Calculated properties

With PBEsol+DMFT, we obtain for CaCo2Si2 (space group I4/mmm) (+2% uniaxial strain along [110]) a maximum dynamically screened moment of a d shell in the paramagnetic state of 0.099 μB, a max. instantaneous d moment of 1.355 μB and a quasiparticle mass renormalization of 1.232.
With PBEsol+DMFT, we obtain for RuW$_{2}$Ta (space group F$\bar{4}$3m, no. 216) a maximum dynamically screened moment of a d shell in the paramagnetic state of 0.130 μB, a max. instantaneous d moment of 1.539 μB and a quasiparticle mass renormalization of 1.061.
Calculations on TaNbMn2 (space group P4/mmm) with PBEsol+DMFT yield a maximum dynamically screened moment of a d shell in the paramagnetic state of 0.067 μB, a max. instantaneous d moment of 1.792 μB and a quasiparticle mass renormalization of 1.211.
With PBEsol+DMFT, we obtain for Fe3Si (space group Fm-3m) (-1.6% uniaxial strain along [001]) a maximum dynamically screened moment of a d shell in the paramagnetic state of 2.343 μB and a max. instantaneous d moment of 2.608 μB.